Crystal	Symmetry	System	Method	Result
PbSnSeS	Pmm2	-	DFT (r2SCAN)	heat of formation -0.5 eV atom⁻¹
CrNb3	P4/mmm, No. 123	-	HISS	near-Fermi-level density of states (DOS, window half-width ≈ 0.2 eV) 0.797 states/eV per atom; ⟨vF⟩ 5.523 10⁵ m/s
CdHgZn2Te4	P-42m	-	PET-OMat-S+D3(BJ) (machine-learned potential)	c44 24.11 GPa; Poisson's ratio (Voigt–Reuss–Hill average) 0.331; aggregate compressional wave velocity VP 3.227 km/s; polycrystalline transverse sound velocity 1.621 km/s; θD^el 171.6 K
ordered Si0.5Ge0.5	P63mc, No. 186	+0.5% biaxial strain in the (10-10) plane	DFT (PBEsol)	E_strained − E_unstrained 0.614 meV per atom; average in-plane stress (tensile positive) 0.919 GPa